Formula, Space group, System, Functional, Remark, Result
RhMn6Si, "Fm-3m, No. 225", -, r²SCAN, -, formation energy -0.20 eV per atom
Sn2Cr2S5, "C2/m, No. 12", -, r²SCAN+rVV10, -, formation energy -0.76 eV per atom
In3YO6, "Ibca, No. 73", -, r²SCAN, -, formation energy -2.33 eV per atom
BeSiN2, "P-4m2, No. 115", -, HSE, -, theoretical direct gap Eg^dir 4.92 eV
rock-salt BaS, -, -, r²SCAN, -, rigidity modulus 26 GPa; elastic modulus 65 GPa
VCaC, "P-1, No. 2", -, r²SCAN, -, volume per atom 20.9 Å^3/atom
BiCu4O4, C2/m, -, r²SCAN+rVV10, -, net magnetization 0.00 μB per atom
CuIr6Ta7, "P4/mmm, No. 123", (107) surface, r²SCAN, perhaps lowered by a distortion, surface energy σ 2.40 J m-2